Simulation summary

formula & space group & system & functional & remark & ²⁷Al C$_{Q}$ [MHz] & Voronoi spin population of the atom [electrons] \\
\hline
wurtzite aluminium nitride & - & O-for-N substitution, charge 0, spin 1/2, about Cs symmetry, nucleus: Al with 3 N at 1.88 to 1.94 Å and 1 O at 2.03 Å, with the most spin, mean of 2 alike & DD-PBE0 on HSE06 geometries & this charge is never the stable one & 9.48 & 0.199 \\
alpha-Al2O3 & R-3c & Ga on Al's site, charge +1, spin 1/2, about C1 symmetry, nucleus: Al with 6 O at 1.82 to 2.00 Å, 1.85 Å from the atom with the most spin & DD-PBE0 on HSE06 geometries & - & -2.87 & -0.010 \\